DFT results

compound & symmetry & case & method & remark & result \\
\hline
BaHfWN4 & P21/m & (100) surface, 10.8 Å film & HSE & - & computed minimum direct band gap 2.362 eV \\
Au$_{5}$Ag$_{6}$Ga(001) surface & No. 71 & 6.0 Å thick layer & GGA-PBEsol & - & WF 4.73 eV \\
LiAlP$_{2}$S$_{6}$ & - & Te$_\text{P}$ in a sheet, 1 out of 8 & MS0 & - & net spin magnetization integrated over the cell 1 Bohr magnetons; largest local magnetic moment (spin contribution) 0.289 Bohr magnetons \\
NiTa$_{2}$Se$_{6}$ & No. 12 & nanosheet, thickness 1 layer & GGA-PBEsol & doubtful: it includes the strain energy of another functional's geometry & formation enthalpy -0.62 eV per atom \\
MgSn$_{2}$ & No. 155 & In$_\text{Mg}$, 1 out of 8 & N12-SX & doubtful & DOS within ~0.4 eV of E$_{F}$ 0.350 states/eV per atom \\
ScPd$_{14}$Ag & No. 123 & V$_\text{Pd}^{×}$ (site 2 of 5), calculated in a cell of 32 atoms & r²SCAN & - & DOS within ~0.4 eV of E$_{F}$ 1.104 states/eV per atom \\
PdSn(11-20) surface & No. 194 & 8.1 Å thick layer & r²SCAN & - & average nearest-neighbor distance ⟨d$_{NN}$⟩ 2.677 Å; slab thickness between the outermost nuclei 6.107 Å; smallest interatomic separation 2.655 Å \\
Ta$_{4}$RhCo & No. 124 & - & GGA-PBEsol & - & formation enthalpy -0.28 eV per atom \\
AlBiS2 & R-3m & (11-20) surface, 7.0 Å film & rev-vdW-DF2 & doubtful: it includes the strain energy of another functional's geometry & γ$_{surf}$ 0.50 J/m^2 \\
Y$_{3}$Sc$_{5}$C$_{2}$N$_{2}$S$_{4}$ & No. 8 & - & PET-OMat-S (machine-learned potential) & - & atomic volume 16.2 Å³/atom \\
Ge$_{3}$O$_{4}$(010) surface & No. 55 & 16.7 Å thick layer & DFT-LDA & - & ionization potential 6.02 eV \\
NbNi$_{4}$Al$_{5}$ & No. 123 & - & HISS+SOC & - & computed energy gap 0.00 eV \\
Ba2Ag2Se3 & P-1 & Cd substituting for Ag (site 2 of 2), 1 in 8 & r²SCAN & - & energy of substitution 0.63 eV \\
CsAuSe$_{3}$(110) surface & No. 15 & 11.0 Å thick layer & r²SCAN & - & ionization potential 5.25 eV \\
NiCu2Sn4 & C2/m & (001) surface, 5.1 Å film & r2SCAN+rVV10 & doubtful & WF 4.42 eV \\
Cd$_{6}$ZnS$_{2}$Se$_{5}$ & No. 160 & V$_\text{Cd}^{×}$ (site 1 of 6), calculated in a cell of 42 atoms & GGA-PBEsol & doubtful: the moment doesn't fit the electron count, so bands are partly filled on this k-mesh & net spin magnetization integrated over the cell 0.636 Bohr magnetons; largest local magnetic moment (spin contribution) 0.082 Bohr magnetons \\
NaMo$_{6}$Se$_{8}$ & No. 148 & P$_\text{Se}$ (next to 4 Mo), 1 out of 16 & HSEsol & - & DOS within ~0.4 eV of E$_{F}$ 0.301 states/eV per atom \\
Au$_{3}$In$_{5}$Sb(010) surface & No. 44 & 13.9 Å thick layer & GGA-PBEsol & - & WF 4.28 eV \\
CoPt3 & Pm-3m & Zr substituting for Co, 1 in 8 & GGA-PBEsol & - & DOS within ~0.4 eV of E$_{F}$ 1.296 states/eV per atom; spin polarisation of the electronic states near the Fermi level -42.95 %; largest local magnetic moment (spin contribution) 2.008 Bohr magnetons \\
ordered Sc$_{2}$Cd$_{0.5}$Zn$_{0.5}$O$_{4}$ & No. 216 & V$_\text{O}^{×}$ (next to 3 Sc and 1 Zn), 28-atom simulation cell, with respect to the elemental phases & r²SCAN & - & ΔE$_{f}$ 6.05 eV \\
Hf2Rh2Au & P4/mbm & (100) surface, 11.0 Å film & optB86b-vdW & doubtful: it includes the strain energy of another functional's geometry & γ$_{surf}$ 2.03 J/m^2 \\
W$_{2}$Ga$_{2}$Al$_{7}$(010) surface & No. 12 & 8.1 Å thick layer & rMS-RPBEl & - & DOS within ~0.2 eV of E$_{F}$ 0.522 states/eV per atom \\
AgLiCdSiSeS$_{3}$ & No. 1 & - & PET-OMAD-S+D3(BJ) (machine-learned potential) & - & formation enthalpy -0.72 eV per atom \\
Bi$_{2}$SSe$_{2}$ & - & V$_\text{Se}^{×}$ (6-fold site) in a sheet, 35-atom simulation cell, with respect to the elemental phases & MACE-MPA-0 (machine-learned potential) & - & ΔE$_{f}$ 1.79 eV \\
Zr$_{2}$NbIn(110) surface & No. 123 & 12.4 Å thick layer & optB86b-vdW & - & DOS within ~0.2 eV of E$_{F}$ 1.210 states/eV per atom \\
ordered Si$_{0.5}$Ge$_{0.5}$(001) surface & No. 58 & film thickness: 7.9 Å, termination: H & HSE & - & electron affinity (EA) 3.07 eV \\
D022 VPt$_{3}$ & No. 139 & Ir$_\text{Pt}$ (site 2 of 2), 1 out of 24 & r2SCAN+rVV10 & doubtful: it includes the strain energy of another functional's geometry & energy of substitution 0.38 eV \\
Fe$_{6}$IrGa & No. 166 & V$_\text{Ir}^{×}$, 32-atom simulation cell, with respect to the elemental phases & PET-OMat-S (machine-learned potential) & - & ΔE$_{f}$ 2.10 eV \\
ordered Ba$_{0.75}$Ca$_{0.25}$Se & No. 65 & - & HSE & - & computed energy gap 2.79 eV \\
Sr$_{5}$CaO$_{6}$(010) surface & No. 12 & 10.8 Å thick layer & DFT-LDA & - & electron affinity (EA) 1.52 eV \\
Sc$_{4}$RhPt$_{2}$Zn(10-10) surface & No. 166 & 6.6 Å thick layer & HSE & - & WF 3.33 eV \\
ordered Hf$_{1.5}$Zr$_{1.5}$CP & No. 8 & - & HSEsol & - & DOS within ~0.4 eV of E$_{F}$ 0.314 states/eV per atom \\